Calculated properties

[r²SCAN] Pb3Ti2SnO9 in Cm (remark: doubtful): electron band mass = 1.49 m₀
[r²SCAN+D3(BJ)-ATM] In4GaP5 in I-4: electron band mass = 0.09 m₀
[HSE] Sn2SeSO10 in C2: electron band mass = 0.48 m₀
[HSE] CaPb₄S₅ in Immm: electron band mass = 0.27 m₀
[HSE06+D3] HgGaTeI in P3m1, freestanding sheet, 3L: electron band mass = 0.13 m₀
[GGA-PBEsol] SrAgBiSe₃ in P2₁/m: electron band mass = 0.24 m₀
[HISS] Tl2MnSnCl6 in R-3 (remark: not the ground state): electron band mass = 0.59 m₀
[HSE] Li2TlAsI6 in R-3: electron band mass = 0.53 m₀
[rVV10] Cu₂SnCl₆ in R3: electron band mass = 0.30 m₀
[SG4] SrAgAuSiTe₃Se in P1: electron band mass = 0.58 m₀
[HSE] Na₅PO₄Te in P4/nmm: electron band mass = 0.37 m₀
[LDA] AgBS₂ in C2/c: electron band mass = 0.71 m₀
[BLYP] KTlCl₂ in R3m (remark: doubtful): electron band mass = 0.47 m₀
[PBEsol+D3] KNaSr₂Br₆ in R3: electron band mass = 0.35 m₀
[HSE] RbTlIn₂I₂Cl₂ in P2/m (remark: doubtful): electron band mass = 0.47 m₀
[GGA-PBEsol] BaSrBi2O5 in Pnma: electron band mass = 0.59 m₀
[PBEsol+D3(BJ)] Ca3PClI2 in P4/mmm: electron band mass = 0.30 m₀
[r²SCAN+D3(BJ)] AgSeSTaO₇ in Ama2 (remark: doubtful): electron band mass = 1.40 m₀
[GGA-PBEsol] InAlGa₂P₃Sb in Pm (remark: doubtful: the gap is so narrow that the bands may be inverted): electron band mass = 0.11 m₀
[HSE] MgCd3SeTe3 in P3m1: electron band mass = 0.14 m₀
[r²SCAN+D3(BJ)] SnGeS₂Se₂ in Cm, freestanding sheet, layer count 1 (remark: doubtful): electron band mass = 0.37 m₀
[HSE] Ba₂Sr₂Bi₂S in I4/mmm: electron band mass = 0.25 m₀
[HSE12s] CsKH₂Br₄ in I422: electron band mass = 0.38 m₀
[LDA] Pb₅CdS₆ in P-3m1 (remark: doubtful): electron band mass = 0.24 m₀